Formula  Case  Functional  Remark  Average Te nearest-neighbor distance [angstrom]  off-centre displacement of tellurium [angstrom]  ⟨dNN⟩ of the replaced atom in the pure host [angstrom]
2H-WS₂ (space group P63/mmc) with Te replacing 2.08% of the S atoms (7.7×10²⁰ cm⁻³)  bulk layered crystal, periodic neutral dopants, undoped r2SCAN+rVV10 lattice, site symmetry 3m  r2SCAN+rVV10  not checked against measurements  2.694  0.35  2.409